Formula, Space group, System, experimental value, Method, Remark, Surface energy [J/m2]
Ag₄Hg₃Sn₂Se₉, #1, (011)-oriented surface, -, r2SCAN+rVV10, perhaps lowered by a distortion, 0.37
Zr2Ni3Si, P63/mmc, "(20-21) surface, no spin", -, r2SCAN, -, 2.17
Ta₆NbW₃, #11, (010)-oriented surface, -, r2SCAN, -, 2.81
Pr₂Ti₃O₈Cl₂, #60, (010)-oriented surface, -, r2SCAN, -, 0.76
C14 YMg₂, -, (213̄0)-oriented surface, -, r2SCAN, -, 1.03
Sr₃Mg₁₆, #194, (101̄0)-oriented surface, -, r2SCAN, -, 0.77
ZnTiNb2O8, P2, (120) surface, -, r2SCAN, -, 1.10
WMoNiP3, C2/m, "(201) surface, no spin", -, r2SCAN, -, 1.63
HfRhGe, #62, (012)-oriented surface, -, r2SCAN, -, 2.02
Y₂Rh₃Al, #166, (123̄2)-oriented surface, -, r2SCAN+rVV10, -, 1.97
NiCu4Al5, C2/m, "(20-1) surface, no spin", -, r2SCAN, -, 1.63
TiMoTc, #63, (031)-oriented surface, -, r2SCAN+rVV10, -, 3.50
Cd₇BeIn₁₆Br₃₂, #12, (110)-oriented surface, -, r2SCAN, perhaps lowered by a distortion, 0.07
Ti₂BN, #63, (101)-oriented surface, -, r2SCAN, -, 2.15
TiP₂, #62, (101)-oriented surface, -, r2SCAN, -, 1.17
Zr₂IrGa₈, #123, (100)-oriented surface, -, r2SCAN, -, 1.07
Co15SiB16, Cm, "(021) surface, no spin", -, r2SCAN, -, 1.95
DyRhSb, Pnma, (100) surface, -, r2SCAN, -, 1.28
tetragonal Ta, #136, (110)-oriented surface, "Ta (Im-3m): mean surface energy = 2.5 J/m² (solid-vapor, at the melting point)", r2SCAN, -, 2.77
LaMg₅Ga₂, #38, (010)-oriented surface, -, r2SCAN+rVV10, -, 0.88
Zr₂WO₆, #12, (111̄)-oriented surface, -, r2SCAN+U+rVV10, -, 1.25
BaPd₃Sn, #74, (121)-oriented surface, -, r2SCAN, -, 0.93
Hf6Ni8Be15, Fm-3m, "(110) surface, no spin", -, PBEsol, -, 2.54
Ca₈Ta₁₁SbO₃₈, #3, (101̄)-oriented surface, -, r2SCAN, -, 1.07
AgRhS₂, #160, (101̄4)-oriented surface, -, r2SCAN, may be polar, 0.55
Ag2MgGeTe4, I-42m, (001) surface, -, r2SCAN, may be polar, 0.67
L21 Co₂NbGa, -, (110)-oriented surface, -, r2SCAN, -, 2.48
CuIn₃Sb₂Te₂, #115, (114)-oriented surface, -, r2SCAN, -, 0.38
Zr2PdGa3, Cm, (11-2) surface, -, r2SCAN, -, 1.52
SrLaAl₃O₇, #35, (110)-oriented surface, -, r2SCAN, -, 1.96
AgReO4, I41/a, (123) surface, -, r2SCAN, -, 0.27
ZrVSi, #129, (001)-oriented surface, -, r2SCAN, -, 2.09